Calculations on the band of the O-H stretch of hydrogen-bonded OH bonded to Si (the lower in wavenumber of 2 such; one mode per cell) at the reacting site after the step O-H* + RuCpEt(CO)2 → O-Ru(C5H5)(CO)2* + C2H6 on Q³ α-cristobalite SiO₂(101) surface (4.9 SiOH nm⁻²) (cell area 1.6 nm²) with r2SCAN+rVV10 (remark: not checked against measurements; the product may have lower forms) yield an infrared intensity per cell for polarization perpendicular to the surface of 23 km/mol.
Calculations on the band of the symmetric Mo-O stretch of O bonded to C and two Mo (mixed with the Mo-C stretch of C bonded to Co, three Mo and O; one mode per cell) at the reacting site after the step CoCp(CO)2 → Co(C5H5)(CO)* + CO* on bare Mo(110) (1.1 nm² cell) with rev-vdW-DF2 (remark: not checked against measurements; the product may have lower forms) yield an infrared intensity per cell for polarization perpendicular to the surface of 0.5 km/mol.
With r2SCAN+rVV10, we obtain for the band of the O-H stretch of OH bonded to Ga and In (one mode per cell) at the reacting site after the step O-H* + O-SiH2(NEt2)* → (O)2SiH2* + HNEt2 (earlier: SiH2(NEt2)2 binds at O-H and loses NEt2 as HNEt2) on a-InGaZnO₄ (6.9 OH/nm²) (cell area 1.2 nm²) (remark: not checked against measurements; one small patch, and a learned potential made the glass; the product may have lower forms) an infrared intensity per cell for polarization perpendicular to the surface of 5.3 km/mol.
With rev-vdW-DF2, we obtain for the band of the antisymmetric Si-C stretch of CH3 bonded to Ru and Si (one mode per cell) at the reacting site before the step Cl* + SiMe3* → SiMe3Cl (earlier: SiMe3Cl dissociates at its bond to Cl) on Ru(0001) (clean) (cell area 1.0 nm²) (remark: not checked against measurements) an infrared intensity per cell for polarization perpendicular to the surface of 0.1 km/mol.
With PBEsol, we obtain for the band of the P-H stretch of PH2 bonded to Ge (2 modes per cell) at the reacting site after the step PH3(g) → PH2* + H* (at two bonded surface atoms (bare Ge and bare Ge)) on (110)-oriented silicon with hydrogen surface termination outside the reaction site (cell area 1.3 nm²) (remark: not checked against measurements; the product may have lower forms) an infrared intensity per cell for polarization perpendicular to the surface of 0.1 km/mol.
Calculations on the band of the symmetric Rh-C stretch of CH2 bonded to C and two Rh (mixed with the skeletal bend at CH2 bonded to C and two Rh; skeletal bend at Rh bonded to C and 9 Rh; one mode per cell) at the reacting site before the step Et* + H* → C2H6 (earlier: C2H6 dissociates at a bond to H) on Rh(111) (clean) (cell area 1.0 nm²) with r2SCAN+rVV10 (remark: not checked against measurements) yield an infrared intensity per cell for polarization perpendicular to the surface of 0.1 km/mol.
With PBEsol, we obtain for the band of the antisymmetric Mo-Cl stretch of Cl bonded to Co and Mo (one mode per cell) at the reacting site after the step MoOCl4 → MoOCl3* + Cl* on Co(0001) (clean) (cell area 0.8 nm²) (remark: not checked against measurements; the product may have lower forms) an infrared intensity per cell for polarization perpendicular to the surface of 0.0 km/mol.
Calculations on the band of the less bonded N-H stretch of hydrogen-bonded NH2 bonded to Mo and Si (one mode per cell) at the reacting site after the step Mo(CO)6 → Mo(CO)5* + CO on β-Si3N4(0001) with 6.0 NH2 and 6.0 NH per nm² (1.5 nm² cell) with rev-vdW-DF2 (remark: not checked against measurements; the product may have lower forms) yield an infrared intensity per cell for polarization perpendicular to the surface of 0.1 km/mol.
Calculations on the band of the Ge-H stretch of GeH bonded to three Ge (4 modes per cell) at the reacting site after the step Ge-H* + MoO2Cl2 → Ge-MoO2Cl* + HCl on Ge(111), with one H on each top Ge atom (1.2 nm² cell) with PBEsol (remark: not checked against measurements; the product may have lower forms) yield an infrared intensity per cell for polarization perpendicular to the surface of 30 km/mol.
With PBEsol, we obtain for the band of the antisymmetric C-H stretch of CH3 bonded to C (3 modes per cell) at the reacting site after the step O-H* + GaEt3 → O-GaEt2* + C2H6 on hydroxylated m-HfO₂(1̄11) with 2.3 terminal and 2.3 bridging OH groups per nm² (cell area 1.3 nm²) (remark: not checked against measurements; the product may have lower forms) an infrared intensity per cell for polarization perpendicular to the surface of 29 km/mol.